## Ag-Cu compound Ag$_{3}$Cu$_{4}$ [No. 139], Ni$_\text{Ag}$ defect (12-fold site), substitution level 1/15
HSE06 results
substitutional energy: 0.9 eV

## lithium strontium ruthenium oxide (LiSr$_{3}$Ru$_{2}$O$_{9}$) [No. 147], W$_\text{Sr}$ defect (site 1 of 2), substitution level 1/9
r2SCAN+SOC results
remark: doubtful: it includes the strain energy of another functional's geometry
substitutional energy: 4.6 eV

## Cu2ZnSiS4 [Pmn21], Pd substituting for Zn, 1 in 4
PBEsol results
substitutional energy: 1.8 eV

## Zr-Ga-Al compound Zr$_{4}$GaAl [No. 124], Sn$_\text{Ga}$ defect, substitution level 1/4
HSE06 results
substitutional energy: -0.1 eV

## Ga$_{2}$AsSb [No. 8], Zn$_\text{Ga}$ defect (site 4 of 8), substitution level 1/24
HSE06 results
substitutional energy: 0.6 eV

## L12 TaCo$_{3}$ [No. 221], Ru$_\text{Ta}$ defect, substitution level 1/8
N12 results
remark: doubtful: it includes the strain energy of another functional's geometry
substitutional energy: 2.0 eV

## TiHfCN [No. 99], O$_\text{C}$ defect (site 1 of 3), substitution level 1/12
SevenNet-l3i5 (machine-learned potential) results
substitutional energy: -3.8 eV

## indium gallium antimonide (In$_{2}$Ga$_{5}$Sb$_{7}$) [No. 8], As$_\text{Sb}$ defect (site 3 of 7), substitution level 1/21
MACE-MPA-0 (machine-learned potential) results
substitutional energy: -0.4 eV

## TaRe$_{3}$S$_{4}$Te$_{4}$ [No. 160], As$_\text{S}$ defect (next to 3 Re), substitution level 1/16
MACE-MPA-0 (machine-learned potential) results
substitutional energy: 1.0 eV

## cubic BaFeO3 [Pm-3m], V substituting for Fe, 1 in 7
r2SCAN results
substitutional energy: -4.5 eV

## titanium niobium nitride (Ti$_{3}$NbN$_{4}$) [No. 221], Zr$_\text{Ti}$ defect, substitution level 1/12
AM05 results
remark: doubtful: it includes the strain energy of another functional's geometry
substitutional energy: 0.3 eV

## Ru-Ir compound RuIr$_{3}$ [No. 187], Cu$_\text{Ir}$ defect (next to 12 Ir), substitution level 1/27
r2SCAN+SOC results
remark: doubtful
substitutional energy: 0.2 eV